{"formula": "Hf4Ir3Zn", "sg": "I4/mmm, #139", "case": "neutral Hf-on-Zn antisite defect, 32-atom cell, from the pure elements", "xc": "PBEsol", "formation enthalpy [eV]": 0.7}
{"formula": "SnClBr", "sg": "Pnma, #62", "case": "neutral Cl self-interstitial, 24-atom cell, from the pure elements", "xc": "rVV10", "formation enthalpy [eV]": 0.6}
{"formula": "AgS2", "sg": "Cc", "case": "neutral Ag vacancy (site 2 of 2), 36-atom cell, S-rich", "xc": "PET-MAD-S 1.6 (machine-learned potential)", "formation enthalpy [eV]": 0.4}
{"formula": "Ni9Ga2As", "sg": "P4/mmm, #123", "case": "neutral Ga vacancy, 48-atom cell, from the pure elements", "xc": "PET-OMat-S (machine-learned potential)", "formation enthalpy [eV]": 3.1}
{"formula": "SrMgS2O8", "sg": "R-3", "case": "neutral O interstitial, 48-atom cell, from the pure elements", "xc": "MACE-MPA-0+D3(BJ) (machine-learned potential)", "formation enthalpy [eV]": 2.5}
{"formula": "La6AsP2Se3", "sg": "C2/m, #12", "case": "neutral interstitial He atom, 36-atom cell, from the pure elements", "xc": "MACE-MPA-0 (machine-learned potential)", "formation enthalpy [eV]": 0.6}
{"formula": "Mg2RhIn3", "sg": "Pmma", "case": "neutral H interstitial, 24-atom cell, from the pure elements", "xc": "PBEsol", "formation enthalpy [eV]": 0.9}
{"formula": "V2Te3", "sg": "R-3c, #167", "case": "neutral vanadium self-interstitial, 30-atom cell, Te-rich", "xc": "PBEsol", "formation enthalpy [eV]": 1.2}
{"formula": "CaY2Cu6", "sg": "P6/mmm", "case": "neutral Y vacancy, 27-atom cell, from the pure elements", "xc": "HSE06", "remark": "doubtful: it includes the strain energy of another functional's geometry", "formation enthalpy [eV]": 2.8}
{"formula": "Ba2AlTe4", "sg": "P21/m", "case": "neutral Ba vacancy (8-fold site), 28-atom cell, from the pure elements", "xc": "MACE-MPA-0 (machine-learned potential)", "remark": "doubtful: the cells may differ in a second way, such as a distortion that only some of them made, so their differences needn't come from the stated change", "formation enthalpy [eV]": 4.4}
{"formula": "elpasolite Cs2NaSbCl6", "case": "neutral Sb vacancy, 40-atom cell, from the pure elements", "xc": "r²SCAN", "formation enthalpy [eV]": 5.3}
{"formula": "Sr2Zn3InAl4", "sg": "P-4m2, #115", "case": "neutral In-on-Al antisite defect (site 2 of 3), 30-atom cell, from the pure elements", "xc": "r²SCAN+D3(BJ)", "formation enthalpy [eV]": -0.1}
{"formula": "ordered Ge0.375Si0.625", "sg": "P-4m2, #115", "case": "neutral Si-on-Ge antisite defect (site 1 of 2), 32-atom cell, Ge-rich", "xc": "HSE06", "remark": "doubtful: it includes the strain energy of another functional's geometry", "formation enthalpy [eV]": -0.1}
{"formula": "RhPt3Sb8", "sg": "R-3, #148", "case": "neutral Pt vacancy, 24-atom cell, from the pure elements", "xc": "PET-OMAD-S (machine-learned potential)", "formation enthalpy [eV]": 3.2}
{"formula": "Mo2IrRh", "sg": "Pmm2, #25", "case": "neutral Mo vacancy (site 2 of 2), 32-atom cell, from the pure elements", "xc": "PBEsol", "formation enthalpy [eV]": 3.3}
{"formula": "ordered Sn0.375Ge0.625", "sg": "Cm, #8", "case": "neutral Ge vacancy (site 4 of 5), 32-atom cell, Ge-rich", "xc": "r²SCAN", "formation enthalpy [eV]": 1.7}